First-principles data

| Crystal | Symmetry | System | Method | Remark | Result |
|---|---|---|---|---|---|
| BeCd3SeTe3 | Amm2 | - | DFT-PBEsol | - | electron effective mass 0.09 m0 |
| Li4AgCl5 | #166 | - | DFT-PBEsol | - | electron effective mass 0.65 m0 |
| B4N2AsP | #6 | - | DFT-HSE06 | doubtful | calculated bandgap 0.55 eV |
| SrAuCuSi2 | I-4m2 | -0.8% uniaxial strain along [001] | DFT-PBEsol | - | lowest optical phonon frequency at Γ (imaginary shown as negative) 70.64 cm-1 |
| antiperovskite Sc3BPb | - | - | PET-OMAD-S (machine-learned potential) | - | bulk modulus 80 GPa |
| BaFeRuO6 | #149 | - | r2SCAN+SOC | - | magnetic moment per atom 0.66 Bohr magnetons per atom |
| In4Al2NSb5 | #6 | - | DFT-PBEsol | - | elastic-constant Debye temperature T_D 209.7 K |
| TiPd4 | I4/m | - | r2SCAN+SOC | - | mean density of states in a window of roughly ±0.4 eV centred on E_F 0.826 states/eV per atom |
| BaCu | #63 | - | DFT (LDA) | - | mean density of states in a window of roughly ±0.2 eV centred on E_F 0.649 states/eV per atom; average Fermi velocity 4.660 10⁵ m/s |
| Y2CuZnAs2O2 | #115 | +2.4% (110) biaxial strain, out-of-plane dimension fixed | DFT-HSE06 | - | calculated bandgap 0.00 eV |
| Zr2TiSe3H3I3 | #8 | - | r2SCAN+D3(BJ) | - | m_h* (harmonic average over directions) 0.996 m0; maximum zone-centre vibrational frequency of the computational cell 1111 cm-1; alloy formation enthalpy from the R3m parent compounds ZrSeHI and TiSeHI 10.68 meV atom⁻¹ |
| TiPtGe | #187 | - | DFT-PBEsol | without LO-TO splitting | ω_max(Γ) 248 cm-1 |